{"formula": "PdBO2", "sg": "R-3m", "xc": "DFT (r2SCAN)", "formation energy per atom [eV per atom]": -1.02}
{"formula": "Li2CaBi2", "sg": "I4/mmm", "xc": "DFT (r2SCAN)", "density [g/cm^3]": 6.05, "signed distance to the hull of all other phases (positive above) [meV/atom]": 70, "cohesive energy (E_coh) [eV per atom]": 2.64, "N(E_F) [per eV per atom]": 0.26}
{"formula": "Li3Al4", "sg": "P-4m2", "xc": "DFT (r2SCAN)", "density [g/cm^3]": 1.74, "signed distance to the hull of all other phases (positive above) [meV/atom]": 49, "cohesive energy (E_coh) [eV per atom]": 2.85, "N(E_F) [per eV per atom]": 0.22}
{"formula": "SnI2Cl6", "sg": "C2/m", "xc": "optB86b-vdW", "calculated smallest direct gap [eV]": 0.89}
{"formula": "LaO(IO3)", "sg": "Cc", "xc": "r2SCAN+D4", "remark": "without LO-TO splitting", "maximum zone-center phonon frequency (no LO-TO splitting) [cm^-1]": 809}
{"formula": "Sr2HfTiO6", "sg": "P21/c", "xc": "DFT (r2SCAN)", "density [g/cm^3]": 6.46, "signed distance to the hull of all other phases (positive above) [meV/atom]": 12, "cohesive energy (E_coh) [eV per atom]": 6.71}
{"formula": "BaGaH5", "sg": "R32", "xc": "DFT (r2SCAN)", "formation energy per atom [eV per atom]": -0.33}
{"formula": "LiPt2Ga", "sg": "Fm-3m", "xc": "DFT (r2SCAN)", "formation energy per atom [eV per atom]": -0.76}